First-principles data

Calculations on the recoil ejection of GeHSiF3 from the surface of (2×1)-reconstructed Si0.5Ge0.5(100) surface with one H bonded to each dimer atom and 3.3 HF per nm² added afterward (recoil: 6.279 eV to whole GeHSiF3, direction: outward normal, Ge-Ge bonds to surface: 2, depth of group's Ge below highest atom: 3.13 Å, cell: 1.22 nm², temperature: 0 K, one trajectory) with r2SCAN molecular dynamics yield a rise of the GeHSiF3 (at 316.3 fs) of 3.50 Å.